crystal	symmetry	system	theory	formation energy [eV per atom]
TiSn2SiS6	P1	treated as non-magnetic	r2SCAN+rVV10	-0.82